{"formula": "WPd2", "sg": "I4/mmm, No. 139", "case": "point defect Mo(W), Mo doping level: 20%", "xc": "mBEEF", "electronic density of states near the Fermi level (within about 0.4 eV) [states/eV per atom]": 0.696}
{"formula": "Zr7C2N5", "sg": "C2/m", "xc": "r2SCAN+SOC", "electronic density of states near the Fermi level (within about 0.4 eV) [states/eV per atom]": 0.267}
{"formula": "Ti3Co3Ge2Si", "sg": "P-62m, No. 189", "case": "point defect Ru(Co), Ru doping level: 16.7%", "xc": "DFT-PBEsol", "electronic density of states near the Fermi level (within about 0.4 eV) [states/eV per atom]": 0.758, "spin polarization around the Fermi energy [%]": 1.04, "total magnetic moment per cell [μB]": 0.770, "largest atomic spin magnetic moment [μB]": 0.289}
{"formula": "anti-CdI2-type Ta2C", "case": "point defect Ir(Ta), Ir doping level: 16.7%", "xc": "r2SCAN+SOC", "electronic density of states near the Fermi level (within about 0.4 eV) [states/eV per atom]": 0.438}
{"formula": "HfZrCr4", "sg": "F-43m, No. 216", "case": "point defect Cr(Hf) (q = 0), 24 atoms per supercell", "xc": "PBEsol+SOC", "electronic density of states near the Fermi level (within about 0.4 eV) [states/eV per atom]": 0.864, "total magnetic moment per cell [μB]": 0.289, "largest atomic spin magnetic moment [μB]": 1.600, "maximum absolute site-resolved orbital moment m_orb [μB]": 0.033}
{"formula": "In6Se7S", "sg": "R3m, No. 160", "case": "two widely spaced dopants", "xc": "rVV10", "electronic density of states near the Fermi level (within about 0.4 eV) [states/eV per atom]": 0.208, "defect–defect interaction energy (negative if attractive) [eV]": 0.042}
{"formula": "CaMg5Pt6", "sg": "Cmmm, No. 65", "xc": "DFT-PBEsol", "electronic density of states near the Fermi level (within about 0.4 eV) [states/eV per atom]": 0.240, "G_Hill [GPa]": 57.14, "Hill-averaged Young's modulus [GPa]": 148.8, "νH": 0.302, "polycrystalline P-wave velocity [km s⁻¹]": 4.190, "transverse sound velocity vt of the polycrystalline aggregate [km s⁻¹]": 2.232}
{"formula": "FeIr7", "sg": "I4/mmm, No. 139", "case": "point defect Pt(Fe), 1 in every 4 substituted", "xc": "DFT-PBEsol", "electronic density of states near the Fermi level (within about 0.4 eV) [states/eV per atom]": 0.979, "spin polarization around the Fermi energy [%]": 3.37, "largest atomic spin magnetic moment [μB]": 2.628}
{"formula": "δ-AuSn", "case": "Re substituting for Sn, 1 in 16", "xc": "DFT-r2SCAN", "electronic density of states near the Fermi level (within about 0.4 eV) [states/eV per atom]": 0.374, "spin polarization around the Fermi energy [%]": -3.48, "largest atomic spin magnetic moment [μB]": 2.652}
{"formula": "PdAu3Al", "sg": "C2/m, No. 12", "case": "point defect Au(i) (q = 0), 30 atoms per supercell", "xc": "r2SCAN+SOC", "electronic density of states near the Fermi level (within about 0.4 eV) [states/eV per atom]": 0.293}
{"formula": "orthorhombic SrCuO2", "case": "point defect W(Cu), 1 in every 8 substituted", "xc": "mBEEF", "electronic density of states near the Fermi level (within about 0.4 eV) [states/eV per atom]": 0.192}
{"formula": "AgSO4", "sg": "P-1, No. 2", "case": "point defect Cl(S), 1 in every 6 substituted", "xc": "r2SCAN+rVV10", "electronic density of states near the Fermi level (within about 0.4 eV) [states/eV per atom]": 0.319}
{"formula": "NbNi5", "sg": "F-43m, No. 216", "case": "point defect Ni(Nb) (q = 0), 24 atoms per supercell", "xc": "DFT-r2SCAN", "electronic density of states near the Fermi level (within about 0.4 eV) [states/eV per atom]": 1.035, "spin polarization around the Fermi energy [%]": -37.60, "total magnetic moment per cell [μB]": 6.82, "largest atomic spin magnetic moment [μB]": 1.014}
{"formula": "Y2Co3Ge", "sg": "R-3m, No. 166", "case": "point defect Co(Y) (q = 0), 24 atoms per supercell", "xc": "DFT-r2SCAN", "remark": "doubtful: the cells may be in different spin or electronic states, so their differences needn't come from the stated change", "electronic density of states near the Fermi level (within about 0.4 eV) [states/eV per atom]": 0.697}
{"formula": "Zr3Co2Cu3", "sg": "P31m, No. 157", "case": "point defect C(i) (q = 0), 24 atoms per supercell", "xc": "rMGGAC", "electronic density of states near the Fermi level (within about 0.4 eV) [states/eV per atom]": 0.713}
{"formula": "Ti4Si3Ge", "sg": "P2/m, No. 10", "case": "point defect V(Si) (q = 0) (site 3 of 3), 32 atoms per supercell", "xc": "DFT-r2SCAN", "electronic density of states near the Fermi level (within about 0.4 eV) [states/eV per atom]": 0.609}